Formula, Symmetry, Functional, States at the Fermi level [per eV per atom]
Hf2MoNi, #123, DFT-r2SCAN, 0.79
Au3Sb2, C2/c, DFT-r2SCAN, 0.37
Mn4Co4GeSi3, #6, DFT-r2SCAN, 0.17
Ag8InAl2, P-1, DFT-r2SCAN, 0.25
GdCu4Al8, #139, DFT-r2SCAN, 0.25
Y3Mg3CuZn2, #189, DFT-r2SCAN, 0.79
Nb3VRu, #12, DFT-r2SCAN, 0.62
Sr3In2Al, #62, DFT-r2SCAN, 0.52
FrAuSn2, Cmcm, DFT-r2SCAN, 0.19
LaZrTiIr2, #119, DFT-r2SCAN, 0.80
Y3ScRh4, #123, DFT-r2SCAN, 0.38
YGaTe2, #166, r²SCAN+rVV10, 0.014
La2NiRh3Ga4, #115, DFT-r2SCAN, 0.60
YCu2Ga3, #12, DFT-r2SCAN, 0.26
MnFe2CuN, #123, DFT-r2SCAN, 0.38
La4BiPTe2, P2/m, r²SCAN+rVV10, 0.47
TiV3Ge2C2, #156, DFT-r2SCAN, 0.48
Sr3Zn4In2, #12, DFT-r2SCAN, 0.52
Ca3Y3Si4, Amm2, DFT-r2SCAN, 0.45
MgAl, #123, DFT-r2SCAN, 0.37
Ba2LaRh4Sb3, #115, DFT-r2SCAN, 0.56
Ag5Ga3, Immm, DFT-r2SCAN, 0.21
La7Y, #225, DFT-r2SCAN, 1.64
Sc2ZrAlN, #123, DFT-r2SCAN, 0.49